DFT results

With r2SCAN+rVV10, we obtain for monoclinic C32H32N2O3 (C2, No. 5) a mean Bader charge (C) of 0.05 e, a mean Bader charge (H) of 0.14 e, a mean Bader charge (O) of -1.22 e and a mean Bader charge (N) of -1.34 e.